We ran r²SCAN+rVV10 on a freestanding (001)-oriented Hf₀.₅Zr₀.₅O₂ thin film 6 cation layers thick, cut from the ferroelectric orthorhombic Pca2_1 phase (polar axis c, Hf and Zr in alternate planes, 1×2 cell, with 2 × (OH⁻ added on the positive face and H⁺ added on the negative face), doped with 2 Lu for Hf and 1 O vacancy per 53 Å² cell, dopants in the outermost cation layer at the polarization's negative face) (remark: not checked against measurements) and found that its Lu dopant solution energy vs. bixbyite Lu₂O₃ taken in and monoclinic HfO₂ expelled is -0.279 eV per Lu.
When a freestanding (100)-oriented ZrO₂ thin film 6 cation layers thick, cut from the ferroelectric orthorhombic Pca2_1 phase (polar axis c, 1×2 cell, bare, doped with 2 Lu for Zr and 1 O vacancy per 51 Å² cell, dopants in the outermost cation layer) is calculated with one-shot HSE06 on r²SCAN+rVV10 orbitals and geometries (remark: not checked against measurements; the doped film is only metastable), the Lu dopant solution energy vs. bixbyite Lu₂O₃ taken in and monoclinic ZrO₂ expelled is 0.285 eV per Lu.